crystal, symmetry, system, functional, remark, result
exit-channel complex of the gas-phase Co(CH2CHCH2)(CO)3 + Si2Cl6 → Co(SiCl3)(CO)3 + SiCl3CH2CHCH2 silylation, -, spin singlet, ωB97X-D3(BJ), -, Co-C distance (bond that the reaction breaks) 2.10 Å; Co-C Mayer bond order (bond that the reaction breaks) 1.16; Si-Si distance (bond that the reaction breaks) 5.58 Å; Si-Si Mayer bond order (bond that the reaction breaks) 0.00; Co-Si distance (bond that the reaction forms) 2.24 Å; Co-Si Mayer bond order (bond that the reaction forms) 0.86
Co substituting for Al at the Σ7 (321)[-111] symmetric tilt grain boundary in CsCl-type RuAl, -, 3.0 solute atoms per nm², r2SCAN + Landauer transport, this method missed its lab check on pure metals' clean boundaries; what a magnetic solute adds depends strongly on the functional; may not be converged, specific resistance added to the clean boundary's -0.010 fΩ m²; specific resistance 1.11 fΩ m²; mean electron reflection probability 60.4 %; Landauer conductance per area 0.5420 ×10¹⁵ S/m²
hydroxyl-terminated wurtzite ZnO(0001) with bridging OH at a surface density of 5.6 nm⁻², -, "O atom (in ClHOSn; bonded to H and Sn, and to Zn of the surface; donating an H bond to O) of the adsorbed product of the step O-SnCl3* + H2O → O-SnCl2(OH)* + HCl (earlier: SnCl4 binds at O-H and loses Cl as HCl), surface concentration Γ = 0.92 nm⁻²", HSE06 ΔSCF on r2SCAN+rVV10 geometries, "its lab check passed, but had no case like this; the slab has an unscreened polarization field; the slab's own field lowers the top's lines by roughly 0.2 eV against the substrate's; the product may have lower forms", "core-level O 1s binding energy (from the vacuum level of the adsorbate-free surface, calibrated to one measured line) 534.39 eV; core-level O 1s binding-energy shift (relative to the substrate's own line) 1.28 eV"
β-Si3N4(0001) with respective NH2 and NH surface densities of 6.0 and 6.0 nm⁻², -, "reaction N-H* + SiH2Me2 → N-SiHMe2* + H2 (first ligand exchange), 1.50 nm² supercell", HSE06-D3(BJ)//r2SCAN+rVV10, not checked against measurements, "adsorption energy before reaction (negative if bound) -0.41 eV; reaction energy (from the separated reactants to the separated products) -0.74 eV; reaction energy (from the separated reactants to the separated products, at the best site found) -0.81 eV; reaction energy (from the separated reactants to the adsorbed products, before desorption) -0.82 eV; desorption energy of the gaseous product 0.08 eV"
Al3InP4, P-43m, "interstitial silicon atom, alloy with an ordered atomic arrangement", HSE06, a lower state may be missing; the guest may have taken a host atom's site; a charge may not be stable; the host's gap may be too narrow; this method missed its lab check, transition level above valence band (0/-2) 2.34 eV; transition level below conduction band (0/-2) 0.06 eV
a single C adatom on Au(111), -, -, transition-state theory on RPBE with r2SCAN+rVV10's prefactor, the same calculation in r2SCAN+rVV10 missed its lab check on barriers, rate per path of hopping in the easiest direction (25 °C) 16000 s⁻¹; rate per path of hopping in the easiest direction (100 °C) 960000 s⁻¹; rate per path of hopping in the easiest direction (250 °C) 1e+08 s⁻¹; rate per path of hopping in the easiest direction (400 °C) 1.4e+09 s⁻¹
gaseous Se(OH)(OMe), -, name: hydroxo(methoxo)selenium, binary-encounter-Bethe (BEB) theory on G0W0 levels//ωB97X-D3(BJ), not checked against measurements, "electron-impact ionization rate coefficient (Maxwellian electrons, kT = 2 eV) 3.5e-16 m³/s; electron-impact ionization rate coefficient (Maxwellian electrons, kT = 3 eV) 2.5e-15 m³/s; electron-impact ionization rate coefficient (Maxwellian electrons, kT = 5 eV) 1.5e-14 m³/s; electron-impact ionization rate coefficient (Maxwellian electrons, kT = 10 eV) 7.5e-14 m³/s"
"hydroxylated anatase TiO2(001), with 4.7 terminal OH per nm²", -, "C atom (bonded to 2 H and 2 C; one of 2 alike) of intact adsorbed BuNH2, coverage 0.78 per nm²", r2SCAN ΔSCF on r2SCAN+rVV10 geometries, "the real surface's full reconstruction is left out; at best metastable, as a reacted form is lower", "core-level C 1s binding energy (from the vacuum level of the adsorbate-free surface, calibrated to one measured line) 290.45 eV"
amorphous oxide of Ga and Zn in the atomic ratio 2:1, -, "O atom (bonded to 2 Ga and 1 Zn; 3.02 Å from the defect) at an O vacancy with two H 3.4 and 5.8 Å away (charge +2; as one H on metal and a hydroxyl; the missing O was bonded to 2 Ga and 1 Zn; the metals nearest to the vacant site are Ga at 1.7 Å, Ga at 2.0 Å, Zn at 2.2 Å, Ga at 3.3 Å and Zn at 3.4 Å)", r2SCAN, such values missed their lab check; a learned potential made the glass; includes a lasting rearrangement of the glass, quadrupole coupling C_Q of ¹⁷O 4.66 MHz; field-gradient asymmetry η 0.69
alpha-quartz SiO2, P3221, "silver replacing silicon, overall spin moment 1 μB when the defect charge is -2, 0 μB when it is -3, metastable arrangement when it is -2", HISS, an unsure charge correction; one vibration describes it poorly; such values missed their lab check, "Huang Rhys factor (charge -2, from the geometry of charge -3) 97; effective phonon energy (charge -2, along the -2/-3 configuration coordinate) 15 meV; Huang Rhys factor (charge -3, from the geometry of charge -2) 47; effective phonon energy (charge -3, along the -2/-3 configuration coordinate) 26 meV; emission width at 0 K (electron capture at charge -2) 0.49 eV; emission width at 0 K (hole capture at charge -3) 0.51 eV"
gaseous Ru(CO)2(CNMe), -, name: dicarbonyl(methyl isocyanide)ruthenium, binary-encounter-Bethe (BEB) theory on G0W0 levels//ωB97X-D3(BJ), not checked against measurements, total electron-impact ionization cross section at 50 eV 19.8 Å²; total electron-impact ionization cross section at 70 eV 21.0 Å²; total electron-impact ionization cross section at 100 eV 20.7 Å²; total electron-impact ionization cross section at 200 eV 16.9 Å²; total electron-impact ionization cross section at 500 eV 10.1 Å²; total electron-impact ionization cross section at 1000 eV 6.21 Å²
"bare Ge(100), with buckled dimers (p(2×2))", -, "N atom (in C6H18N3Sn; bonded to 2 C and Sn) of the adsorbed product of the step Sn(NMe2)4 → Sn(NMe2)3* + NMe2*, coverage 0.78 per nm²", HSE06 ΔSCF on r2SCAN+rVV10 geometries, not checked against measurements; the product may have lower forms, core-level N 1s binding-energy shift (relative to N bonded to 2 C and Sn in gaseous Sn(NMe2)4) -0.04 eV
single Zr atom on suspended single-layer InSe with one V_Se in the top face, -, -, HSE06+rVV10 on r2SCAN+rVV10 geometries, the same calculation in r2SCAN+rVV10 missed its lab check, "binding energy (at its deepest site, against the free atom, positive if bound) 5.63 eV; energy relative to the free atom (at the transition state for passing through) -3.85 eV; energy relative to an adatom on the pristine sheet (at its deepest site) -3.68 eV; energy relative to an adatom on the pristine sheet (at the transition state for passing through) -1.90 eV"
adsorbate-free Ta(110), -, "C atom (in C6H18N3Ti; bonded to 3 H and N; C-N 1.47 Å; one of 5 alike) of the adsorbed product of the step Ti(NMe2)4 → Ti(NMe2)3* + NMe2*, surface concentration Γ = 0.81 nm⁻²", RPBE ΔSCF on r2SCAN+rVV10 geometries, "its lab check passed, but had no case like this; the product may have lower forms", "core-level C 1s binding energy (from the Fermi level, calibrated to one measured line) 285.58 eV"
"first intermediate of oxidative wet etching of SiGe by H2O2, modelled as aqueous oxidation of the Ge-Si bond of the cluster Ge(SiH3)(OH)2-SiH3", -, "6 further explicit waters, etchant at 1 mol/L, multistep oxidation; at this point: with the bond whole", ωB97M-V/SMD//B3LYP-D4, -, Ge-Si Wiberg bond order (bond to the leaving group) 0.89; intrinsic atomic orbital charge on the central Ge 0.77 e; intrinsic atomic orbital charge on the leaving Si 0.58 e
CdSe, F-43m, [110] tensile deformation with full transverse and shear relaxation, r2SCAN, -, strain energy (at 1% tensile strain) 0.4 meV/atom; strain energy (at 2.5% tensile strain) 2.4 meV/atom; strain energy (at 5% tensile strain) 9.1 meV/atom; strain energy (at 7.5% tensile strain) 19.7 meV/atom; strain energy (at 10% tensile strain) 33.4 meV/atom; strain energy (at 12.5% tensile strain) 49.5 meV/atom
"amorphous mixed oxide of indium, gallium and zinc in the atomic proportions 1:2:1", -, metal atom (of those within 4 Å) whose 1s level changes most at an O vacancy (charge +2), LAK on r2SCAN geometries, such values missed their lab check; a learned potential made the glass; some sites aren't minima in HSE06; some sites include a lasting rearrangement of the glass, size of the quadrupole coupling C_Q of ⁷¹Ga (mean over 16 sites where that is Ga) 29.0 MHz; size of the quadrupole coupling C_Q of ⁷¹Ga (lowest of 16 sites where that is Ga) 9.5 MHz; size of the quadrupole coupling C_Q of ⁷¹Ga (highest of 16 sites where that is Ga) 55.1 MHz; scatter (1σ) of the size of the quadrupole coupling C_Q of ⁷¹Ga (over 16 sites where that is Ga) 13.4 MHz; size of the quadrupole coupling C_Q of ⁷¹Ga (mean over the 12 sites where it's bonded to 4 O) 28.6 MHz; size of the quadrupole coupling C_Q of ⁷¹Ga (mean over the 3 sites where it's bonded to 5 O) 21.9 MHz
an N vacancy near the interface of pseudomorphic Al0.5Ga0.5N on GaN(0001), -, "1.5 Å into the Al0.5Ga0.5N from interface 2, the N face, (000-1), of GaN against Al0.5Ga0.5N, at a site bonded to 2 Al + 2 Ga", HSE06, one site in one model; this method missed its lab check, isotropic Ga-69 hyperfine coupling of the atom with the most spin (charge state +2) 96.6 MHz
bare Ir(111) substrate, -, "ordered monolayer of the phosphonic acid C12H24F3O3P (R-PO(OH)2 → RPO3H* + ½ H2, R = 12,12,12-trifluorododecyl), 3.14 × 10¹⁴ molecules/cm², 1 per cell", optB88-vdW on rev-vdW-DF2 geometries, not checked against measurements; noisy by about 0.05 eV, work function of the uncoated surface 5.78 eV
near-interface V_Ga-H defect at Si3N4 on the polar faces of Al0.25Ga0.75N, -, "3.2 Å from interface 1 on the Al0.25Ga0.75N side, metal-face Al0.25Ga0.75N(0001) in contact with Si3N4", r2SCAN, one site in one model; the defect moves or rebonds away from this site; includes a wider rearrangement of the stack; not checked against measurements, binding energy (positive if bound) relative to a free H atom (charge +3 before and after) 4.06 eV; binding energy (positive if bound) relative to a free H atom (charge +2 before and after) 4.50 eV; binding energy (positive if bound) relative to a free H atom (Fermi level at the VBM of Al0.25Ga0.75N) 4.24 eV
"intermediate in the aqueous oxidation of the Si-Si bond of SiH(OH)-Si on an edge of a ten-atom cage cut from silicon and capped with H, as on a (100) face (a cluster model of silicon) by ClO⁻", -, "3 further explicit waters, etchant at 1 mol/L, multistep oxidation; at this point: adduct", ωB97M-V/SMD//B3LYP-D4, -, Si-Si Wiberg bond order (bond to the leaving group) 0.89; intrinsic atomic orbital charge on the central Si 0.76 e; intrinsic atomic orbital charge on the leaving Si -0.01 e
gas-phase dissociative ionization e⁻ + Sb(tBu)Cl2 → Sb(tBu)Cl + Cl⁺ + 2 e⁻, -, -, CCSD(T)//ωB97X-D3(BJ), not checked against measurements, thermochemical threshold energy at 0 K 16.38 eV
the reaction H2O* → OH* + H* on Rh(211) precovered with 5.6 Cl per nm², -, 1.07 nm² cell, harmonic transition-state theory on rev-vdW-DF2, this method missed its lab check on clean surfaces' barriers, "log10 of the forward rate constant in s⁻¹ (200 °C) 2.8; log10 of the forward rate constant in s⁻¹ (300 °C) 4.6; log10 of the forward rate constant in s⁻¹ (400 °C) 5.8; log10 of the backward rate constant in s⁻¹ (300 °C, per site at unit coverages) 8.0; log10 of the reaction probability per collision from the gas (300 °C, if the layer doesn't block it) -5.4"
low-density a-InGaZnO4 (ρ = 4.75 g/cm³), -, "O vacancy holding one H (charge 0; as H on metal; the missing O was bonded to 1 Ga and 2 Zn; nearest metals Ga at 1.7 Å, Zn at 2.8 Å, Zn at 2.8 Å, In at 3.0 Å and In at 3.6 Å)", LAK on r2SCAN geometries, not checked against measurements; a learned potential made the glass; this form is never the stable one in HSE06, "standard deviation of the whole ESR pattern from In, Ga and H hyperfine splittings 715.5 mT; standard deviation of the whole ESR pattern from In, Ga and H hyperfine splittings (without the nucleus that adds most) 4.2 mT; participation ratio of the spin (as a share of a cell of about 170 atoms) 0.019"
intermediate in the gas-phase ligand-exchange reaction CoCl2 + AlI3 → CoClI + AlClI2, -, "quartet, with both the old and the new bonds", ωB97X-D3(BJ), -, Al-Cl distance (bond that the reaction forms) 2.19 Å; Al-Cl Mayer bond order (bond that the reaction forms) 0.86
"amorphous mixed oxide of indium, gallium and zinc in the atomic proportions 1:3:6", -, "O atom (neighbours Ga at 1.82 Å (which has 3 O), Ga at 1.87 Å (4 O), Zn at 2.04 Å (4 O); 1.71 Å from the defect) at an O vacancy holding one H (charge 0; as H on metal; the missing O was bonded to 2 Ga and 1 Zn; nearest metals Ga at 1.7 Å, Zn at 2.0 Å, Ga at 2.3 Å, Zn at 3.2 Å and Ga at 3.3 Å)", LAK on r2SCAN geometries, a learned potential made the glass; this form is never the stable one in HSE06, net s spin on the atom (in its PAW sphere) 0.004 electrons; net p spin on the atom (in its PAW sphere) 0.061 electrons
reaction Mo((CH3)3CN)2(N(CH3)2)2* + H* → Mo((CH3)3CN)2(N(CH3)2)* + HN(CH3)2* on Mo(321) precovered with 7.8 H per nm², -, surface cell area 1.67 nm², harmonic transition-state theory on r2SCAN+rVV10//rev-vdW-DF2, "the same calculation in rev-vdW-DF2 missed its lab check on clean surfaces' barriers; the barrier may be too low, as DFT didn't follow the whole path; DFT didn't follow the whole path; may be too fast, as any rise to the separated fragments isn't counted", "log10 of the forward rate constant in s⁻¹ (200 °C, per site at unit coverages) -3.0; log10 of the forward rate constant in s⁻¹ (300 °C, per site at unit coverages) -0.1; log10 of the forward rate constant in s⁻¹ (400 °C, per site at unit coverages) 1.9"
LiNbO3-type TaLiO3, -, "vanadium replacing tantalum, dopant-favourable growth limit, (Δμ_V, Δμ_Ta) = (-6.2, -8.15) eV with respect to the elements", r2SCAN with HSE06 band edges, the defect may not keep this charge in a larger cell; not checked against measurements, formation energy with Fermi level at valence band top (charge -4) 18.00 eV
reaction Pt(CH3)2(CO)2* → Pt(CH2)(CH3)(CO)2* + H* on Si-terminated PtSi(011) (axes b < a < c) precovered with 3.8 CH3 per nm², -, surface cell area 1.58 nm², RPBE//rev-vdW-DF2, -, "energy of the transition state relative to the gas-phase reactant 1.59 eV; energy of the transition state less that on the clean surface, both relative to the gas 0.97 eV"
the aqueous cleavage of the Zr-O bond of Zr(OH)3-OZr(OH)3 (a cluster model of ZrO2) by HF2⁻ with NH4⁺, -, "3 further explicit waters, etchant at 1 mol/L, its parts already together, a path on which the metal first binds the new group", ωB97M-V/SMD//B3LYP-D4, "this method missed its lab check; includes the metal's uptake of water; the metal may hold too few waters; forms with a further bridge, which can be much lower, were left out", electronic energy of the product complex relative to the separated reactants -209.4 kJ/mol
wurtzite AlN, P63mc, "Hf on Al's site next to Hf on Al's site, charge +1, spin 1/2, about Cs symmetry, nucleus: N with 3 Al at 1.88 to 1.89 Å and 1 Hf at 2.08 Å, 2.08 Å from the atom with the most spin, mean of 2 alike", DD-PBE0 on HSE06 geometries, -, isotropic ¹⁴N hyperfine coupling a 7.67 MHz; axial ¹⁴N hyperfine coupling b (A∥ = a + 2b) 1.47 MHz; quadrupole coupling eQVzz/h of ¹⁴N -0.94 MHz; net spin on the atom (in its Voronoi cell) 0.030 electrons
wurtzite GaN, P63mc, "Sn on Ga's site next to a vacancy of Ga, in its lowest form at each charge", r2SCAN, not checked against measurements, "lowest principal value of the elastic dipole (positive if it expands the crystal) (charge -1, Fermi level at the valence band top) 7.3 eV; middle principal value of the elastic dipole (positive if it expands the crystal) (charge -1, Fermi level at the valence band top) 9.1 eV; highest principal value of the elastic dipole (positive if it expands the crystal) (charge -1, Fermi level at the valence band top) 11.8 eV"